## amorphous SiO₂ surface model (OH coverage = 4.1 nm⁻²), gain peak (mostly the C-H stretch of CH bonded to two C) in the infrared difference spectrum (after less before, reacting groups only, field normal to the surface, 20 cm-1 line width) of the step O-H* + SiPh(OMe)3 → O-SiPh(OMe)2* + MeOH, 1.5 nm² per periodic cell
r2SCAN+rVV10 results
remark: such values missed their lab check in r2SCAN+rVV10; one small patch, and a learned potential made the glass; the product may have lower forms
harmonic frequency ω: 3166 1/cm

## m-HfO₂(-111) surface without adsorbates, band of the C-H stretch of CH3 bonded to N (the highest in wavenumber of 3 such; one mode per cell) at the reacting site after the step SiMe3(NMe2) → SiMe3* + NMe2*, 1.3 nm² per periodic cell
rev-vdW-DF2 results
remark: such values missed their lab check in r2SCAN+rVV10; the product may have lower forms
harmonic frequency ω: 3081 1/cm